SiO2/Si(110) stack, O atom (bonded to 2 Si at 1.62 to 1.66 Å with an angle of 136°; 5.9 Å from the defect's centre; 0.2 Å into the amorphous SiO2 from the interface) at interstitial H (charge -1; 0.3 Å into the Si from the interface) in a stack by PBEsol ΔSCF on HSE06 geometries (remark: atoms' shifts narrowly missed their lab check; one small model of the interface) → core-level O 1s binding-energy shift (relative to the same atom without the defect) -0.18 eV, initial-state part of the O 1s shift (relative to the same atom without the defect) -0.18 eV, final-state (screening) part of the O 1s shift (relative to the same atom without the defect) 0.00 eV
GaN(0001) with an overlayer of Al2O3, O atom (bonded to 3 Al at 1.81 to 1.95 Å; 2.6 Å from the defect's centre; 3.1 Å into the amorphous Al2O3 from the interface at the Ga face (0001) of GaN) at an O vacancy (charge 0; 1.1 Å into the amorphous Al2O3 from the interface at the Ga face (0001) of GaN) in a stack by r2SCAN ΔSCF on HSE06 geometries (remark: atoms' shifts narrowly missed their lab check; one small model of the interface; the glass has partly ordered) → core-level O 1s binding-energy shift (relative to the mean line inside the amorphous Al2O3 without the defect) -0.44 eV
hydroxylated hexagonal La2O3(0001) (10.0 OH/nm²), surface O atom (bonded to 2 H and 2 La; donating an H bond to F, donating an H bond to O; 0.2 Å above the adsorbate-free surface's top heavy atom) beside intact adsorbed MoF6, at a coverage of 0.83/nm² by HSE06 ΔSCF on r2SCAN+rVV10 geometries (remark: its lab check passed, but had no case like this; one of several forms of this termination; the surface is metastable, as it has a lower form; the substrate's O line converged slowly; a bond of the surface opens; a little less sure, as it converged slowly) → core-level O 1s binding-energy shift (relative to the substrate's own line) 4.45 eV
amorphous InGaZnO_x (In/Ga/Zn molar ratio 2/1/2), hydroxyl's O at interstitial H (charge -1; with two electrons trapped on metals) by HSE06 ΔSCF on r2SCAN geometries (remark: a learned potential made the glass; without the cell's charged background, about 0.2 eV higher per unit of positive charge; most sites may ionize in a larger cell; some sites aren't minima in HSE06; most sites include a lasting rearrangement of the glass; most sites are probably less stable than at charge +1) → core-level O 1s binding-energy shift (relative to its element's mean in the defect-free film, mean over 30 sites) 0.93 eV, core-level O 1s binding-energy shift (relative to its element's mean in the defect-free film, lowest of 30 sites) -0.11 eV, core-level O 1s binding-energy shift (relative to its element's mean in the defect-free film, highest of 30 sites) 1.71 eV, core-level O 1s binding-energy shift (relative to its element's mean in the defect-free film, mean over the 3 sites where it's bonded to 2 In) 0.91 eV, core-level O 1s binding-energy shift (relative to its element's mean in the defect-free film, mean over the 3 sites where it's bonded to 2 In and 1 Ga) 1.38 eV, core-level O 1s binding-energy shift (relative to its element's mean in the defect-free film, mean over the 7 sites where it's bonded to 2 In and 1 Zn) 0.74 eV
all-amorphous HfO2-on-InGa3Zn2O8 stack, O atom (bonded to 3 Hf at 2.05 to 2.12 Å; 5.5 Å into the amorphous HfO2 from the interface) in a stack by r2SCAN ΔSCF on HSE06 geometries (remark: atoms' shifts narrowly missed their lab check; one small model of the interface) → core-level O 1s binding-energy shift (relative to the mean line inside the amorphous HfO2) -0.10 eV
a-HfO2 on monolayer WS2, O atom (bonded to 1 O at 1.44 Å and 3 Hf at 2.30 to 2.32 Å; 1.4 Å from the defect's centre; 3.2 Å into the amorphous HfO2 from the interface) at an O dangling bond (backed by one Hf) (charge +1; 2.5 Å into the amorphous HfO2 from the interface) in a stack by r2SCAN ΔSCF on HSE06+D3(BJ) geometries (remark: atoms' shifts narrowly missed their lab check; one small model of the interface; atoms move off their sites) → core-level O 1s binding-energy shift (relative to the same atom without the defect) 3.04 eV
amorphous InGaZnO_x (In/Ga/Zn molar ratio 3/2/1), O atom (neighbours Zn at 2.09 Å (which has 4 O), In at 2.10 Å (7 O), In at 2.13 Å (5 O), In at 2.14 Å (6 O); 3.76 Å from the defect) at interstitial H (charge -1; as H on metal; nearest metals Zn at 1.7 Å, Zn at 1.8 Å, Ga at 3.1 Å, Zn at 3.1 Å and Ga at 3.2 Å) by LAK ΔSCF on r2SCAN geometries (remark: not checked against measurements; a learned potential made the glass; usually not the lowest form at this charge; without the cell's charged background, about 0.2 eV higher per unit of positive charge) → core-level O 1s binding-energy shift (relative to its element's mean in the defect-free film) -0.84 eV
pristine monoclinic HfO2(001), O atom (bonded to C, and to 2 Hf of the surface) of intact adsorbed CoCp(CO)2, at a coverage of 0.95/nm² by HSE06 ΔSCF on r2SCAN+rVV10 geometries (remark: not checked against measurements; the surface is metastable, as it has a lower form; a bond of the surface opens; less sure, as electrons probably drifted into a level that the hole pulls down) → core-level O 1s binding-energy shift (relative to O bonded to C in gaseous CoCp(CO)2) -1.48 eV
amorphous InGaZnO_x (In/Ga/Zn molar ratio 1/1/2), O atom (neighbours Ga at 1.84 Å (which has 4 O), Ga at 1.88 Å (4 O), Zn at 1.95 Å (4 O)), melt-quench model no. 7, without defects by r2SCAN ΔSCF (remark: not checked against measurements; a learned potential made the glass) → core-level O 1s binding-energy shift (relative to its element's mean in the defect-free film) 0.45 eV
amorphous InGaZnO4 (cooled at 3 K/ps), O atom (of those within 4 Å) whose 1s level changes most at an O vacancy holding one H (charge -1; with two electrons trapped on metals) by HSE06 ΔSCF on r2SCAN geometries (remark: not checked against measurements; a learned potential made the glass; without the cell's charged background, about 0.2 eV higher per unit of positive charge; some sites may ionize in a larger cell; some sites include a lasting rearrangement of the glass; most sites are probably less stable than at charge +1) → core-level O 1s binding-energy shift (relative to its element's mean in the defect-free film, mean over the 6 sites where it's bonded to 1 In, 1 Ga and 1 Zn) -0.52 eV
amorphous indium zinc oxide with an atomic In:Zn ratio of 5:1, O atom (of a hydroxyl; neighbours In at 2.05 Å (which has 4 O), In at 2.18 Å (6 O); H at 0.978 Å; 0.98 Å from the defect) at interstitial H (charge -1; as a hydroxyl; nearest metals In at 2.7 Å, In at 2.7 Å, In at 2.9 Å, In at 3.3 Å and In at 3.3 Å) by r2SCAN ΔSCF (remark: a learned potential made the glass; metals trap two of the electrons, and in HSE06 such forms are almost never as stable as charge +1; includes a lasting rearrangement of the glass; without the cell's charged background, about 0.2 eV higher per unit of positive charge) → core-level O 1s binding-energy shift (relative to its element's mean in the defect-free film) 1.57 eV
hydroxylated α-cristobalite SiO2(101) (single silanols, 4.9 OH/nm²), O atom (in CH3AlClO3; bonded to H and O; accepting an H bond from O, donating an H bond to O) of the adsorbed product of the step O-AlMeCl* + O3 → O-AlCl(CH2-OOOH)* (earlier: AlMe2Cl monomer binds at O-H and loses Me as CH4), at a coverage of 0.61/nm² by PBEsol ΔSCF on r2SCAN+rVV10 geometries (remark: not checked against measurements; the product may have lower forms; less sure, as electrons probably drifted into a level that the hole pulls down) → core-level O 1s binding-energy shift (relative to O bonded to O in gaseous O3) -2.40 eV
amorphous In-Zn oxide (In:Zn = 2:1), O atom (neighbours In at 2.15 Å (which has 6 O), In at 2.17 Å (5 O), In at 2.28 Å (6 O), In at 2.37 Å (5 O); 2.5 Å from the defect) at an O vacancy (charge +2; the missing O was bonded to 3 In; nearest metals In at 2.3 Å, In at 2.7 Å, In at 2.8 Å, Zn at 2.9 Å and Zn at 3.0 Å) by r2SCAN ΔSCF (remark: not checked against measurements; a learned potential made the glass; includes a lasting rearrangement of the glass; without the cell's charged background, about 0.2 eV higher per unit of positive charge) → core-level O 1s binding-energy shift (relative to its element's mean in the defect-free film) -0.08 eV
Si0.5Ge0.5(001)/SiO2 heterostructure with the Si0.5Ge0.5 epitaxially strained to Si, O atom (bonded to 2 Si at 1.62 to 1.64 Å with an angle of 132°; 3.1 Å from the defect's centre; 2.9 Å into the amorphous SiO2 from the interface) at an O vacancy (charge 0; 0.2 Å into the Si0.5Ge0.5 from the interface) in a stack by HSE06 ΔSCF (remark: atoms' shifts narrowly missed their lab check; one small model of the interface; the alloy is an ordered stand-in) → core-level O 1s binding-energy shift (relative to the same atom without the defect) 0.05 eV
amorphous indium gallium oxide with an atomic In:Ga ratio of 2:1, O atom (neighbours Ga at 1.88 Å (which has 5 O), Ga at 1.91 Å (5 O), In at 2.20 Å (6 O), In at 2.46 Å (6 O)), melt-quench model no. 7, without defects by HSE06 ΔSCF on r2SCAN geometries (remark: not checked against measurements; a learned potential made the glass) → core-level O 1s binding-energy shift (relative to its element's mean in the defect-free film) -0.19 eV
amorphous gallium zinc oxide with an atomic Ga:Zn ratio of 2:1, O atom (neighbours Ga at 1.76 Å (which has 4 O), Ga at 1.77 Å (4 O); 3.58 Å from the defect) at an O vacancy (charge +2; the missing O was bonded to 3 Ga and 1 Zn; nearest metals Ga at 2.4 Å, Ga at 2.4 Å, Ga at 2.5 Å, Zn at 2.7 Å and Zn at 3.0 Å) by r2SCAN ΔSCF (remark: not checked against measurements; a learned potential made the glass; includes a lasting rearrangement of the glass; without the cell's charged background, about 0.2 eV higher per unit of positive charge) → core-level O 1s binding-energy shift (relative to its element's mean in the defect-free film) -0.62 eV
bare Rh(111) slab, O atom (bonded to C; one of 3 alike) of intact adsorbed Co(CO)3(NO), at a coverage of 1.01/nm² by r2SCAN ΔSCF on r2SCAN+rVV10 geometries (remark: not checked against measurements; at best metastable, as a reacted form is lower) → core-level O 1s binding-energy shift (relative to O bonded to C in gaseous Co(CO)3(NO), after adding the adsorbate-free surface's work function) -3.67 eV, initial-state part of the O 1s shift (relative to O bonded to C in gaseous Co(CO)3(NO), after adding the adsorbate-free surface's work function) -0.73 eV, final-state (screening) part of the O 1s shift (relative to O bonded to C in gaseous Co(CO)3(NO), after adding the adsorbate-free surface's work function) -2.94 eV
all-amorphous SiO2-on-InGaZnO4 stack, O atom (bonded to 1 H at 0.97 Å, 1 Zn at 2.11 Å and 2 In at 2.20 to 2.42 Å; bonded to the added H; 2.0 Å into the amorphous InGaZnO4 from the interface) at an O vacancy with added H and F (charge +2; 2.9 Å into the amorphous InGaZnO4 from the interface) in a stack by r2SCAN ΔSCF on HSE06 geometries (remark: atoms' shifts narrowly missed their lab check; one small model of the interface; includes a wider rearrangement of the stack) → core-level O 1s binding-energy shift (relative to the same atom without the defect) 1.96 eV
Hf0.5Zr0.5O2/SiO2/Si(001), O atom (bonded to 2 Si at 1.61 to 1.65 Å with an angle of 148°; 2.2 Å from the defect's centre; 1.1 Å into the amorphous SiO2 from the Si/SiO2 interface at the channel's upper face) at an O vacancy (charge 0; 0.1 Å into the amorphous SiO2 from the Si/SiO2 interface at the channel's upper face) in a stack by HSE06 ΔSCF (remark: atoms' shifts narrowly missed their lab check; one small model of the interface) → core-level O 1s binding-energy shift (relative to the mean line inside the amorphous SiO2 on the channel's upper face without the defect) -0.62 eV
all-amorphous Al2O3-on-InGaZn4O7 stack, O atom (bonded to 1 H at 0.99 Å, 1 Zn at 1.97 Å and 1 In at 2.16 Å; bonded to the added H; 6.3 Å into the amorphous InGaZn4O7 from the interface) at N on O's site with added H (charge +3; spin moment 1 μB; 5.8 Å into the amorphous InGaZn4O7 from the interface) in a stack by HSE06 ΔSCF (remark: atoms' shifts narrowly missed their lab check; one small model of the interface; the mean of any spin-split line; includes a wider rearrangement of the stack; atoms move off their sites) → core-level O 1s binding-energy shift (relative to the same atom without the defect) 2.20 eV
bare Cu2O(111), O atom (in CH3O3S; bonded to S, and to Cu of the surface) of reacted MeSO3H (split into CH3O3S (on Cu) and H (on O)), coverage 0.81 per nm² by r2SCAN ΔSCF on r2SCAN+rVV10 geometries (remark: not checked against measurements; another termination may be more stable; the surface is metastable, as it has a lower form; includes a rearrangement of the slab; other products may be lower) → core-level O 1s binding-energy shift (relative to O bonded to S in gaseous MeSO3H) -1.33 eV, initial-state part of the O 1s shift (relative to O bonded to S in gaseous MeSO3H) 0.84 eV, final-state (screening) part of the O 1s shift (relative to O bonded to S in gaseous MeSO3H) -2.17 eV
amorphous gallium zinc oxide with an atomic Ga:Zn ratio of 1:1, O atom (neighbours Ga at 1.80 Å (which has 4 O), Zn at 1.91 Å (4 O), Zn at 1.95 Å (5 O)), melt-quench model no. 6, without defects by LAK ΔSCF on r2SCAN geometries (remark: not checked against measurements; a learned potential made the glass) → core-level O 1s binding-energy shift (relative to its element's mean in the defect-free film) -0.51 eV
bare Pd(111) slab, O atom (bonded to H and C; donating an H bond to O) of intact adsorbed hexafluoroacetylacetone (enol), at a coverage of 0.95/nm² by PBEsol ΔSCF on r2SCAN+rVV10 geometries (remark: not checked against measurements) → core-level O 1s binding-energy shift (relative to O bonded to H and C in gaseous Hhfac, after adding the adsorbate-free surface's work function) -2.85 eV
amorphous Al2O3 on amorphous InGaZnO4, O atom (bonded to 2 Ga at 1.83 to 1.87 Å and 1 Zn at 2.04 Å; 2.1 Å from the defect's centre; 2.2 Å into the amorphous InGaZnO4 from the interface) at an O vacancy (charge +2; 3.9 Å into the amorphous InGaZnO4 from the interface) in a stack by r2SCAN ΔSCF on HSE06 geometries (remark: atoms' shifts narrowly missed their lab check; one small model of the interface; includes a wider rearrangement of the stack; an unsure alignment) → core-level O 1s binding-energy shift (relative to the same atom without the defect) 0.91 eV